* a regular Si-O bond near the interface of Si4O5N2 on Si(001), 0.7 Å into the Si from interface 1, total charge 0, reaction: Si-O + H2 → Si-H + H-O: r²SCAN (remark: one path at one site in one model; not checked against measurements) forward energy barrier 1.21 eV, back-reaction barrier, Eb,rev 1.24 eV, energy change of the reaction (products minus reactants) -0.03 eV
* dissociation step *Mo(PF2)2(PF3)2 → *Mo(PF2)2(PF3) + *PF3 on the (110) facet of Mo: RPBE//rev-vdW-DF2 (remark: only an estimate, as no saddle converged) Ea from the adsorbed reactant 0.75 eV
* amorphous SiO2 with 4.1 OH per nm², MoCl5 adsorbed on a full inhibitor layer of pivalic acid (bound by tBuCOOH + OH* → C5H9O2* + H2O; 2.8 per nm²), less one molecule per cell,, 1.45 nm² cell, gas at 10 Pa: transition-state theory on r²SCAN+rVV10 (remark: not checked against measurements; one patch of a glass that a learned potential made; the slab has a lower form; with estimated vibrations) log10 θeq of the intact molecule at 400 °C, neglecting reactions -5.7
* W(110) (bare) against a-Si3N4 terminated by NH2 at 4.3 per nm² and NH at 4.3 per nm², initial uptake of tetrakis(dimethylamido)hafnium after the inhibitor bis(dimethylamino)dimethylsilane (100 Pa; a full layer wherever it stays), P_prec = 10 Pa: transition-state theory on r²SCAN+rVV10 (no better than guessing on published processes) (remark: this method missed its lab check on sticking probabilities; first steps on ideal surfaces, not a film's selectivity; one patch of a glass that a learned potential made; the slab has a lower form; this approach missed its lab check on selectivity; uptake on W(110) may be too high) log10 of the uptake rate ratio of W(110) to Si3N4 at 150 °C -18.0, log10 of the uptake rate ratio of W(110) to Si3N4 at 250 °C -14.9, log10 of the uptake rate ratio of W(110) to Si3N4 at 350 °C -12.6